Calculated properties

Calculations on Si substituting for B paired with Si substituting for B in hexagonal boron nitride (at the measured lattice, charge +1, spin 1/2, about C1 symmetry, nucleus: N with 3 B at 1.45 Å, 3.07 Å from the atom with the most spin) with HSE06 yield a ¹⁴N isotropic hyperfine coupling constant of 12.9 MHz, a ¹⁴N anisotropic hyperfine constant b (A∥ = a + 2b) of 3.10 MHz, a CQ(¹⁴N) of -0.04 MHz, a Voronoi spin population of the atom of 0.070 electrons, a Ns↑ − Ns↓ in the atom's PAW sphere of 0.005 electrons and a spin-up minus spin-down p occupation in the atom's PAW sphere of 0.036 electrons.

With DD-PBE0 on HSE06 geometries, we obtain for Na substituting for Al in aluminium nitride (charge -1, spin 1/2, about Cs symmetry, nucleus: N with 3 Al at 1.88 to 1.91 Å and 1 Na at 2.22 Å, with the most spin) a ¹⁴N isotropic hyperfine coupling constant of 20.3 MHz, a ¹⁴N anisotropic hyperfine constant b (A∥ = a + 2b) of 36.0 MHz, a CQ(¹⁴N) of 5.30 MHz and a Voronoi spin population of the atom of 0.762 electrons.

Calculations on Au substituting for Ga in gallium mononitride (charge 0, spin 1, about Cs symmetry, nucleus: N with 3 Ga at 1.88 to 1.93 Å and 1 Au at 2.12 Å, 2.12 Å from the atom with the most spin, mean of 2 alike) with HSE06 (remark: the ground state is unsure) yield a ¹⁴N isotropic hyperfine coupling constant of 3.94 MHz, a ¹⁴N anisotropic hyperfine constant b (A∥ = a + 2b) of 3.26 MHz, a CQ(¹⁴N) of 0.91 MHz, an EFG asymmetry parameter η of 0.56, a Voronoi spin population of the atom of 0.163 electrons and a Ns↑ − Ns↓ in the atom's PAW sphere of 0.005 electrons.